DFT results

| crystal | space group | system | theory | remark | result |
|---|---|---|---|---|---|
| beta-Si3N4 | P63/m | Al on Si's site next to C on Si's site, net spin 1 μB at charge 0 and 0 μB at charge -1, in a metastable form at charge -1 | HISS | such values missed their lab check | emission linewidth at 0 K for electron capture by the 0 charge state 0.69 eV; photoluminescence linewidth at 0 K for recombination of a valence-band hole with the defect in charge state -1 0.66 eV |
| an O vacancy near the interface of SiO2 on 4H-SiC(1-100) | - | 5.5 Å into the amorphous SiO2 from interface 1, at a site bonded to 2 Si | DFT-HSE06 | one site in one model; a metastable level; this method missed its lab check | trap energy ET − EV for the +2/+1 transition, with EV of 4H-SiC 0.84 eV; energy of the 4H-SiC CBM above the +2/+1 transition level 2.29 eV; thermodynamic transition level ε(+2/+1) relative to the valence band maximum of amorphous SiO2 3.14 eV; (+2/+1) charge transition level below the CBM of amorphous SiO2 4.33 eV; trap energy ET − EV for the +1/0 transition, with EV of 4H-SiC 0.24 eV; energy of the 4H-SiC CBM above the +1/0 transition level 2.89 eV |
| non-crystalline In–Ga–Zn oxide with [In]:[Ga]:[Zn] = 2:3:1 | - | Ga atom (bonded to 4 O at 1.78 to 1.87 Å), melt-quench model no. 4, without defects | HSE06 on r²SCAN geometries | such values missed their lab check; a learned potential made the glass | ⁷¹Ga quadrupole coupling C_Q (eQV_zz/h) -16.3 MHz |
| hydroxylated m-HfO2(-111) surface (OH coverage: 2.3 nm⁻² terminal, 2.3 nm⁻² bridging) | - | band of the skeletal bend at C bonded to Mo and O (mixed with the skeletal bend at Mo bonded to five C and O; the 2nd highest in wavenumber of 4 such; one mode per cell) at the reacting site after the step Mo(CO)6 → Mo(CO)5* + CO, lateral cell size 1.3 nm² | r²SCAN+rVV10 | such values missed their lab check in r2SCAN+rVV10; the product may have lower forms | harmonic wavenumber 473 cm⁻¹; harmonic vibrational frequency upon H-to-D isotopic substitution 472 cm⁻¹ |
| clean Ru(0001) | - | band of the symmetric C-H stretch of CH3 bonded to C (one mode per cell) at the reacting site before the step Et* + H* → C2H6 (earlier: C2H6 dissociates at a bond to H), lateral cell size 1.0 nm² | r²SCAN+rVV10 | not checked against measurements | IR intensity per cell with the field normal to the surface 15 km/mol |
| chlorine-terminated Si0.5Ge0.5 (100) in the 2×1 reconstruction with singly capped dimer atoms | - | recoil ejection of GeCl from the surface, kick 50° from the outward normal at a random open azimuth to the group GeCl as a whole, which has 2 Ge-Ge and 1 Ge-Si bonds to the surface and whose Ge lies 2.05 Å below the highest atom, 1.22 nm² cell at 0 K, one trajectory after a recoil of 8.153 eV | r²SCAN molecular dynamics | - | m(GeCl) within the atomic spheres at t = 22.01 fs 0.00 Bohr magnetons; m(GeCl) within the atomic spheres at t = 48.74 fs 0.00 Bohr magnetons; m(GeCl) within the atomic spheres at t = 77.84 fs 0.14 Bohr magnetons; m(GeCl) within the atomic spheres at t = 111.41 fs 0.13 Bohr magnetons; m(GeCl) within the atomic spheres at t = 149.15 fs 0.09 Bohr magnetons; m(GeCl) within the atomic spheres at t = 180.83 fs 0.06 Bohr magnetons |
| 4H-silicon carbide | P6_3mc | tungsten atom occupying a carbon lattice site, 4H crystal, +2 charged defects at 1E20 cm^-3, W relaxes away from the C h-site, interstitial-like with an adjacent vacancy, no scattering by free electrons or holes | HSE06 (partly with r²SCAN force constants) + T-matrix and Boltzmann transport | the same calculation in r2SCAN missed its lab check on dopants that give free carriers; from a small supercell, whose images affect the defect strongly | mode-averaged phonon scattering rate at 2 THz due solely to defect-induced mass disorder 4.3 ns⁻¹; mode-averaged phonon scattering rate at 3 THz due solely to defect-induced mass disorder 52 ns⁻¹; mode-averaged phonon scattering rate at 4 THz due solely to defect-induced mass disorder 690 ns⁻¹; mode-averaged phonon scattering rate at 6 THz due solely to defect-induced mass disorder 140 ns⁻¹; mode-averaged phonon scattering rate at 8 THz due solely to defect-induced mass disorder 64 ns⁻¹; mode-averaged phonon scattering rate at 12 THz due solely to defect-induced mass disorder 79 ns⁻¹ |
| gas-phase ligand exchange Ni(tmeda)Cl2 + SiH3N(CH3)2 → Ni(N(CH3)2)(tmeda)Cl + SiH3Cl | - | tmeda: tetramethylethylenediamine | r²SCAN-D4//ωB97X-D3(BJ) | not checked against measurements | reaction enthalpy ΔHr (298 K) 96.2 kJ mol⁻¹ |